DFT results

1. Al (aluminum): r2SCAN, quasi-harmonic to first order r2SCAN-calculated average linear thermal expansivity at T = 300 K 17.0 ×10⁻⁶ K⁻¹, mean linear CTE (300–1000 K, r2SCAN) 18.5 ×10⁻⁶ K⁻¹, Grüneisen γ (300 K, r²SCAN) 1.94, (∂P/∂T)_V at 300 K (r2SCAN) 4.56 MPa/K; vs experimental value: linear thermal expansion coefficient = 23.6 10⁻⁶/K (wire), Grüneisen parameter = 2.1 (from cV/beta extrapolated to 0 K)
2. (101) orthorhombic CaH3K surface (Pnma): r2SCAN surface energy σ 0.38 J/m2
3. Cu2ZnNiTe4 (I-42m): r2SCAN+rVV10 V/N 25.1 A^3/atom
4. rhombohedral HfN4SrZr2 (R-3m): r2SCAN current spin polarization P (majority minus minority) 0.00 %, minimum directional plasma frequency 4.44 eV, maximum plasma frequency over all directions 4.80 eV, ρλ product 17.4 10⁻¹⁶ Ω m², ρ × λ (best axis) 15.9 10⁻¹⁶ Ω m², ρλ along the worst axis 21.5 10⁻¹⁶ Ω m²
5. rhombohedral O6UW (R-3): r2SCAN+U, harmonic lowest q = 0 optical phonon wavenumber at the r2SCAN+U level (negative for an unstable mode) 97 1/cm, r2SCAN+U wavenumber of the highest optical mode at Γ excluding the non-analytical term 956 1/cm, minimum phonon frequency over cell-doubling q-points calculated with r2SCAN+U (negative values indicate imaginary modes) -237 1/cm, wavenumber of the largest imaginary mode at the r²SCAN+U level (written as negative, 0 if absent) -237 1/cm, maximum phonon frequency (r2SCAN+U) 956 1/cm
6. tetragonal AgBe3Cu5Li (P4mm): r2SCAN modulus of rigidity 50 GPa, modulus of elasticity 130 GPa
7. LiCu2O3 (Cc): r2SCAN volumetric mass density 5.35 g/cm^3, ΔE vs. competing phases 20 meV per atom, cohesive energy of the solid 4.07 eV per atom
8. triclinic Al13C14Mg7Y (P1): r2SCANh ΔHf -0.20 eV per atom